Calculations on the (110) surface plane of chalcopyrite LiGaTe2 with the study of adsorption in HSE06 (starting from r2SCAN+rVV10's structures) yield a HSE06 adsorption energy of CO of -0.30 eV.